DFT results

r2SCAN with HSE06 band edges predicts that chlorine at the oxygen position in tetragonal zircon BVO (remark: further charges may be stable) has a ZPL (h⁺ capture at q = 0) of 2.66 eV, a d$_{FC}$ (hole capture, initial charge state 0) of 0.90 eV, an average phonon energy for hole capture in charge state 0 of 70 meV, a S (Huang–Rhys, lower bound) for h⁺ capture at q = 0 of 12.9, a classical NMP hole-capture barrier (initial charge state 0) of 0.85 eV and a PL peak position for radiative hole capture by the 0 charge state of 1.75 eV. r2SCAN meta-GGA predicts that a self-trapped electron in RbIn5S8 (space group C2/m) (remark: no self-trapped carrier was found) has a self-trapping energy E$_{ST}$ of 0.00 eV. r2SCAN with HSE06 band edges gives nitrogen at the oxygen position in CaBi$_{6}$V$_{4}$O$_{20}$ (space group P$\bar{1}$) (site 2i at 0.06 0.81 0.42) a PL band width W(300 K) for electron capture by the 0 state of 0.66 eV. r2SCAN with HSE06 band edges gives magnesium on the gallium site in MgGa$_{2}$GeN$_{4}$ (space group I$\bar{4}$2m) (in the growth that favours it most) (remark: further charges may be stable) a charge-state 0 formation energy (E$_{F}$ at the VB maximum) of 2.03 eV and a charge-state -1 formation energy (E$_{F}$ at the VB maximum) of 2.63 eV. HSE06 hybrid DFT predicts that sulfur at the nitrogen position neighboring zirconium at the aluminum position in w-aluminum nitride has an association energy for ($\mathrm{S_{N}}$–$\mathrm{Zr_{Al}}$)$^{2+}$ formed from $\mathrm{S_{N}}^{+}$ + $\mathrm{Zr_{Al}}^{+}$ (positive means attraction) of -0.74 eV, an association energy for ($\mathrm{S_{N}}$–$\mathrm{Zr_{Al}}$)$^{+}$ formed from $\mathrm{S_{N}}^{+}$ + $\mathrm{Zr_{Al}}^{0}$ (positive means attraction) of 0.38 eV, an association energy for ($\mathrm{S_{N}}$–$\mathrm{Zr_{Al}}$)$^{0}$ formed from $\mathrm{S_{N}}^{+}$ + $\mathrm{Zr_{Al}}^{-}$ (positive means attraction) of 1.27 eV and an association energy for ($\mathrm{S_{N}}$–$\mathrm{Zr_{Al}}$)$^{-}$ formed from $\mathrm{S_{N}}^{0}$ + $\mathrm{Zr_{Al}}^{-}$ (positive means attraction) of 1.02 eV. r2SCAN meta-GGA gives the monoclinic Gd$_{2}$MoO$_{6}$ (100) surface (O-terminated, with O and Gd beneath, from the bulk band edges) an ionisation energy of 6.08 eV. HSE06 hybrid DFT predicts that a copper monovacancy in SrCu$_{2}$GeSe$_{4}$ (space group Ama2) has an acceptor ionization energy (0/−) of 0.09 eV and an acceptor level (0/−) below E$_{c}$ of 1.61 eV. r2SCAN+rVV10 gives the BaSnS$_{3}$ (011) surface (space group Pnma) (S-terminated, with Sn beneath) a perpendicular relaxation of the outermost sulfur atoms away from the slab's central plane of 0.31 Å. r2SCAN meta-GGA gives CuIr$_{2}$O$_{6}$ (space group P4$_{2}$/mnm) a formation energy of -0.84 eV atom⁻¹. PBE0 gives silicon at the hafnium position neighboring zirconium at the hafnium position in monoclinic hafnia a donor level (+/0) above E$_{v}$ of 1.08 eV and an acceptor ionization energy (0/−) of 5.11 eV. r2SCAN meta-GGA predicts that the LaFe$_{4}$Al$_{8}$ (110) surface (space group I4/mmm) (terminated by a half layer of LaFe$_{2}$, with 2 Al beneath) has a scalar surface stress ½ Tr f (positive if tensile) of 1.0 N/m. HSE06 hybrid DFT predicts that the Y$_{3}$SbO$_{7}$ (001) surface (space group Cmcm) (Y$_{2}$O$_{3}$-terminated, with 2 O beneath, from the bulk band edges) has an ionisation energy of 5.46 eV. r2SCAN meta-GGA predicts that the (01$\bar{1}$) surface plane of bismuth tantalate (BiTaO$_{4}$) (space group P$\bar{1}$) (O-terminated, with O and TaO beneath) has a perpendicular relaxation of the outermost oxygen atoms away from the slab's central plane of 0.54 Å. r2SCAN+rVV10 gives the (110) surface of Sr(H2PO2)2 (space group C2/c) (ending in H over half a plane of O and P, from the bulk band edges) an E$_{vac}$ − E$_{CBM}$ of 1.12 eV. HSE06 hybrid DFT gives a beryllium monovacancy neighboring a beryllium monovacancy in wurtzite beryllium oxide (space group P6$_{3}$mc) (remark: v_Be–v_Be(+2) can rearrange into a lower defect; v_Be–v_Be can rearrange into a lower defect; shallow levels aren't counted) a most positive stable net charge of 2 e. r2SCAN meta-GGA gives the (01-12) surface of Zr2VMo3 (space group R-3m) (ending in half a plane of VMo over Zr) an E$_{surf}$ of 2.69 J/m². r2SCAN+U predicts that the (010) surface of wolframite-type MnMoO4 (space group P2/c) (ending in 2 O over Mn) has a local moment on the manganese atoms nearest the surface of 4.01 Bohr magnetons. r2SCAN meta-GGA predicts that the (001) surface of YbPd2Si2 (space group I4/mmm) (ending in half a plane of Si over Yb) has a WF of 4.21 eV. r2SCAN with HSE06 band edges predicts that Al vacancy in sillimanite (Al2SiO5) (space group Pnma) (site 4a at 0 0 0) has a PL band width W(300 K) for electron capture by the -2 state of 0.84 eV. DD-RSH-CAM gives a silver monovacancy in AgIn$_{3}$P$_{2}$Te$_{2}$ (space group P$\bar{4}$m2) an acceptor ionization energy (0/−) of 0.05 eV and an acceptor level (0/−) below E$_{c}$ of 0.79 eV. r2SCAN with HSE06 band edges gives Sb vacancy in CaCuSb (space group P63/mmc) (in the growth that favours it most) (remark: further charges may be stable) a defect formation enthalpy with the Fermi energy at midgap of 1.62 eV. r2SCAN with HSE06 band edges gives lanthanum on the aluminum site in La$_{4}$Al$_{2}$O$_{9}$ (space group P2$_{1}$/c) (site 4e at 0.15 0.19 0.62) a PL band width W(300 K) for electron capture by the +1 state of 0.74 eV. HSE06 hybrid DFT predicts that nitrogen at the phosphorus position neighboring tin at the indium position in zincblende indium phosphide has a donor level (+/0) above E$_{v}$ of 1.29 eV and a donor ionization energy (+/0) of 0.06 eV. r2SCAN+rVV10 gives the (100) surface plane of niobium tetratelluride (NbTe$_{4}$) (space group P4/ncc) (terminated by 2 Te, with Te beneath) a perpendicular relaxation of the outermost tellurium atoms away from the slab's central plane of -0.07 Å.